{"formula": "SSeTa", "sg": "P63mc, #186", "case": "freestanding sheet, 1-layer slab", "xc": "vdW-DF-C09", "density of states within about 0.2 eV of the Fermi level [states/eV per atom]": 0.815}
{"formula": "PtTi2V", "sg": "Fm-3m, #225", "xc": "DFT (PBEsol)", "lattice constant a [Å]": 6.164}